As3 Ga7 N3 P1 (R3m) by MACE-MPA-0 (machine-learned potential) => Hill-averaged shear modulus GH 32.82 GPa, Young's modulus (Voigt–Reuss–Hill average) 85.98 GPa, single-crystal elastic constant C11 115.8 GPa, single-crystal elastic constant C12 53.41 GPa, single-crystal elastic constant C13 49.10 GPa, single-crystal elastic constant C33 146.6 GPa
TaNb2Bi3 (Cm) by GGA-PBE (remark: doubtful) => Hill-averaged shear modulus GH 44.15 GPa, Young's modulus (Voigt–Reuss–Hill average) 116.9 GPa, Poisson's ratio (Hill) 0.324, polycrystalline longitudinal sound velocity 3.789 km s⁻¹, transverse wave speed cT in a polycrystalline solid 1.933 km s⁻¹, Debye temperature ΘD from the average sound velocity 225.9 K